| formula | symmetry | case | functional | remark | surface formation energy [J m-2] |
|---|---|---|---|---|---|
| UB12 | Fm-3m | (001) surface, 11.1 Å film | PET-OMat-S (machine-learned potential) | - | 3.61 |
| ordered W₀.₅Mo₀.₅Al | P4mm, No. 99 | (1 1 0) surface plane, 11.4 Å thick layer | HSE03+SOC | doubtful: it includes the strain energy of another functional's geometry | 2.04 |
| BeSrSbH | P3m1, No. 156 | (112̄0) surface plane, 12.6 Å thick layer | DFT-r2SCAN | - | 0.77 |
| Nb2TiMoC4 | I-4m2 | (100) surface, 6.6 Å film | HISS | doubtful: it includes the strain energy of another functional's geometry | 1.64 |
| NiPtCo₄Fe₄ | Amm2, No. 38 | (0 1 0) surface plane, 5.4 Å thick layer | BLYP | doubtful: it includes the strain energy of another functional's geometry | 1.95 |
| CuLi₅O₄ | C2/m, No. 12 | (1 0 0) surface plane, 6.7 Å thick layer | SevenNet-0 (machine-learned potential) | - | 1.30 |
| Ni₃Sr₂ | Cmce, No. 64 | (1 1 0) surface plane, 4.5 Å thick layer | HSE12 | doubtful: it includes the strain energy of another functional's geometry | 0.64 |
| NiCoTe₄ | C2/m, No. 12 | (0 1 0) surface plane, 3.8 Å thick layer | SevenNet-l3i5 (machine-learned potential) | - | 0.39 |
| Mo₃Nb | R3̄m, No. 166 | (0001) surface plane, 4.6 Å thick layer | DFT-PBEsol | - | 3.25 |
| Y3C | R-3m | (11-20) surface, 3.5 Å film | rMS-RPBEl | doubtful: it includes the strain energy of another functional's geometry | 0.97 |
| IrPTe | Pmn2₁, No. 31 | (0 1 0) surface plane, 19.6 Å thick layer | DFT-HSE06 | doubtful: it includes the strain energy of another functional's geometry | 1.38 |
| CuAg₉ | Pmmm, No. 47 | (1 1 0) surface plane, 9.3 Å thick layer | HSE12s | doubtful: it includes the strain energy of another functional's geometry | 0.78 |
| Zn₂Pd₂Zr | P4/mbm, No. 127 | (1 0 1) surface plane, 10.6 Å thick layer | rev-vdW-DF2 | doubtful: it includes the strain energy of another functional's geometry | 1.68 |
| Hf5AlPb2 | I4/mcm | (101) surface, 7.4 Å film | DFT-r2SCAN | - | 1.64 |
| AlAgMg₆ | I4/mmm, No. 139 | (1 0 0) surface plane, 4.5 Å thick layer | MACE-MPA-0 (machine-learned potential) | - | 0.71 |
| SnSrO₃ | Cmcm, No. 63 | (1 1 0) surface plane, 6.1 Å thick layer | SevenNet-l3i5 (machine-learned potential) | - | 0.91 |
| SrLi₂Se₂ | P3̄m1, No. 164 | (112̄0) surface plane, 8.6 Å thick layer | SG4 | - | 0.57 |
| Pd₈Rh | I4/mmm, No. 139 | (1 1 0) surface plane, 11.6 Å thick layer | DFT-PBEsol | - | 1.91 |
| Ni₄CoFe₅ | P4/mmm, No. 123 | (1 1 0) surface plane, 5.2 Å thick layer | r2SCAN+rVV10 | doubtful: it includes the strain energy of another functional's geometry | 2.85 |
| HfBe₂ | P6/mmm, No. 191 | (112̄0) surface plane, 15.1 Å thick layer | PET-OMAD-S (machine-learned potential) | - | 2.42 |
| BaPdSn3 | I4mm | (100) surface, 4.9 Å film | PET-OMat-S (machine-learned potential) | - | 0.52 |
| Cu2O | Pn-3m | (311) surface, 5.1 Å film | vdW-DF | doubtful: it includes the strain energy of another functional's geometry | 0.74 |
| pyrite-type GeN₂ | Pa3̄, No. 205 | (0 0 1) surface plane, 11.7 Å thick layer | MACE-MPA-0+D3(BJ) (machine-learned potential) | - | 1.31 |
| Zn₃Y | Pnma, No. 62 | (0 0 1) surface plane, 14.9 Å thick layer | DFT-r2SCAN | - | 1.28 |
| ordered SrMg₀.₈Zn₀.₂ | P4/mmm, No. 123 | (1 0 1) surface plane, 4.0 Å thick layer | BEEF-vdW | doubtful: it includes the strain energy of another functional's geometry | 0.59 |
| GeTe | P4/m | (001) surface, 9.9 Å film | DFT (LDA) | doubtful: it includes the strain energy of another functional's geometry | 0.46 |
| Al₂GaPdRh₂Hf₃ | Amm2, No. 38 | (0 1 0) surface plane, 6.2 Å thick layer | DFT-r2SCAN | - | 2.35 |
| W₂Ta | C2/m, No. 12 | (0 0 1) surface plane, 18.2 Å thick layer | DFT-r2SCAN | - | 3.59 |
| FeCo5Ga6 | Immm | (001) surface, 12.0 Å film | DFT-HSE06 | doubtful: it includes the strain energy of another functional's geometry | 1.99 |
| RuV₂Ta | F4̄3m, No. 216 | (1 1 0) surface plane, 8.6 Å thick layer | PET-OMat-S (machine-learned potential) | - | 2.48 |
| HfY₅P₆ | C2/m, No. 12 | (0 1 0) surface plane, 17.6 Å thick layer | r2SCAN+SOC | doubtful: it includes the strain energy of another functional's geometry | 1.54 |
| Rh₂MnZr | Fm3̄m, No. 225 | (1 1 0) surface plane, 6.6 Å thick layer | DFT-r2SCAN | doubtful: it includes the strain energy of another functional's geometry | 1.90 |